Simulation summary

HISS run on CuIn₃As₂Te₂ (P4̄m2), Cu-site Mn (MnCu), site fraction 1/4 (remark: doubtful: the moment doesn't fit the electron count, so bands are partly filled on this k-mesh) finished: computed widest gap near the Fermi level = 0.800 eV, computed gap between filled and empty levels = 0.000 eV, net spin moment of the cell = 4.75 μB, largest spin moment on one atom = 4.653 μB
r2SCAN run on Y₆RuI₁₀ (P1̄) finished: computed widest gap near the Fermi level = 1.451 eV, computed gap between filled and empty levels = 0.310 eV